Computed values

SCAN gives lithium nitrate (LiNO₃) in R3̄c, no. 167 (uniaxial [11̄00] strain of +1%) (remark: doubtful) a mh* (harmonic average over directions) of 3.623 m_e.
LDA gives ScPdNiGa in F4̄3m, no. 216 an enthalpy of formation of -0.7 eV/atom.
WC predicts that Pb₃SnSe₂Te₂ in P4/mmm, no. 123 has a theoretical bandgap energy of 0.0 eV.
r²SCAN predicts that Pd8Ga2Bi in C2/m (on the lattice of Pd8Si2Bi) has a mean nearest-neighbour distance of 2.534 Å and an avg. NN distance at the Ga site (9 neighbors) of 2.550 Å.